{"compound": "IrLi2Na2O4", "space_group": "C2/m, No. 12", "method": "r2SCAN", "sizes of spin moments (with spin-orbit coupling, Ir) [μB]": 0.30, "net spin moment (with spin-orbit coupling) [μB per formula unit]": 0.61}
{"compound": "hexagonal TaB2(0001)/orthorhombic PdF4(100) interface", "method": "r2SCAN+rVV10", "interface dipole [eV]": -5.82}
{"compound": "Ba4Te3", "space_group": "R-3m", "method": "r2SCAN+rVV10", "plasma frequency [eV]": 1.05, "rms Fermi velocity [×10⁵ m/s]": 2.85, "resistivity times mean free path [×10⁻¹⁶ Ω m²]": 130, "lowest plasma frequency [eV]": 0.29, "highest plasma frequency [eV]": 1.27, "resistivity times mean free path along best axis [×10⁻¹⁶ Ω m²]": 89.4}
{"compound": "ferroelectric orthorhombic HfO2", "system": "Gd replacing Hf (GdHf), at the chemical potential limit most favorable to the defect", "method": "r2SCAN with HSE06 band edges", "formation energy with Fermi level at valence band top (charge +1) [eV]": 1.71, "formation energy with Fermi level at valence band top (charge 0) [eV]": 1.97, "formation energy with Fermi level at valence band top (charge -1) [eV]": 2.82}
{"compound": "CsAcHgSe3", "space_group": "Cmcm", "method": "r2SCAN+rVV10", "field gradient Vzz (Hg) [×10²¹ V/m²]": -22.9, "field gradient's asymmetry (Hg)": 0.18}
{"compound": "Ba2IrPd3Sb4", "space_group": "P-4m2, No. 115", "method": "r2SCAN", "field gradient Vzz (Ir) [×10²¹ V/m²]": 2.24, "field gradient's asymmetry (Ir)": 0.00}
{"compound": "AlAuCu2Sc4", "space_group": "R-3m, No. 166", "system": "gold-197 Mössbauer spectra", "method": "r2SCAN", "quadrupole splitting (Au) [mm/s]": 0.21, "field gradient Vzz (Au) [×10²¹ V/m²]": 2.01, "field gradient's asymmetry (Au)": 0.00}
{"compound": "hexagonal WN(10-12)/tetragonal HfSiS(001) interface", "method": "r2SCAN+rVV10", "remark": "the work of separation and contact potential missed their lab checks", "work of separation [J/m²]": 1.44, "contact potential [eV]": -0.09}
{"compound": "trigonal BaSi2", "space_group": "P-3m1, No. 164", "method": "HSE06 + SOC", "undoped Seebeck coefficient (a, 300 K) [μV/K]": -3, "undoped Seebeck coefficient (a, 600 K) [μV/K]": -8, "undoped Seebeck coefficient (a, 900 K) [μV/K]": -12, "undoped Seebeck coefficient (c, 300 K) [μV/K]": 5, "undoped Seebeck coefficient (c, 600 K) [μV/K]": 7, "undoped Seebeck coefficient (c, 900 K) [μV/K]": 9}
{"compound": "Fe2(SO4)3", "space_group": "R-3", "system": "at 300 K", "method": "r2SCAN+U", "four phonon percent of heat carrying phonons scattering": 15, "tunnelling percent of conductivity": 30}
{"compound": "CuMn2O5", "space_group": "C2/c, No. 15", "method": "r2SCAN", "Curie temperature [K]": 176, "mean field temperature [K]": 290, "Curie Weiss temperature [K]": -86, "magnon bandwidth [meV]": 245, "spin wave stiffness [meV Å²]": 81, "exchange stiffness [pJ/m]": 2.1}
{"compound": "BO9Tb3W", "space_group": "P63, No. 173", "system": "Nb replacing W (NbW), at the chemical potential limit most favorable to the defect", "method": "r2SCAN with HSE06 band edges", "remark": "further charges may be stable", "formation energy with Fermi level at valence band top (charge 0) [eV]": 1.89, "formation energy with Fermi level at valence band top (charge -1) [eV]": 2.96}
{"compound": "RbFeTiS3", "space_group": "Cmcm", "method": "r2SCAN shifted to the HSE06 gap", "refractive index at 589 nm": 2.14}
{"compound": "6H-SiC(0001)–TiCo3 interface", "method": "r2SCAN", "interface energy [J/m²]": 1.47}
{"compound": "In4MnPd5", "space_group": "P4/mmm, No. 123", "method": "r2SCAN + SOC", "orbital moments (spins along c, Mn) [μB]": 0.014, "orbital moments (spins along a, Mn) [μB]": 0.010}
{"compound": "Ag3OsBr2F6", "space_group": "C2/m", "system": "189Os Mössbauer spectrum", "method": "r2SCAN", "quadrupole coupling (Os) [mm/s]": 3.46, "field gradient Vzz (Os) [×10²¹ V/m²]": 4.86, "field gradient's asymmetry (Os)": 0.86}
{"compound": "AuC2SZr4", "space_group": "P-6m2, No. 187", "method": "r2SCAN", "field gradient Vzz (Au) [×10²¹ V/m²]": -28.9, "field gradient's asymmetry (Au)": 0.00, "quadrupole coupling size (Au) [MHz]": 382, "highest NQR line (Au) [MHz]": 191}
{"compound": "AlMn2Zr3", "space_group": "P4/mmm, No. 123", "method": "r2SCAN", "Neel temperature [K]": 778, "mean field temperature [K]": 962, "Curie Weiss temperature [K]": 621, "magnon bandwidth [meV]": 221, "fastest magnon speed [km/s]": 33, "slowest magnon speed [km/s]": 25}
{"compound": "Br3Cl4Cs8", "space_group": "C2/m, No. 12", "method": "r2SCAN+rVV10", "electron mass (along b) [m_e]": 0.64, "electron mass (along a) [m_e]": 0.64, "electron mass (normal to the ab plane) [m_e]": 3.9}
{"compound": "NbNi2Si4Ti", "space_group": "P4mm, No. 99", "method": "r2SCAN + SOC", "orbital moments (spins along a, Nb) [μB]": 0.000, "orbital moments (spins along a, Ni) [μB]": 0.020}
{"compound": "IrO6TeZn", "space_group": "P-31c, No. 163", "method": "r2SCAN shifted to the HSE06 gap", "direct absorption at 589 nm [per μm]": 33}
{"compound": "La6MoO12", "space_group": "R-3, No. 148", "system": "Mo self-interstitial (Mo_i), at the chemical potential limit most favorable to the defect", "method": "r2SCAN with HSE06 band edges", "remark": "further charges may be stable", "formation energy with Fermi level in mid gap [eV]": -1.01}
{"compound": "CoLa2Sb4", "space_group": "P-4m2, No. 115", "method": "r2SCAN + SOC", "orbital moments (spins along b, La) [μB]": -0.005, "orbital moments (spins along b, Co) [μB]": 0.100}
{"compound": "Li2CoFeO4", "space_group": "Imma", "method": "r2SCAN+U", "energy of formation [eV per atom]": -1.79}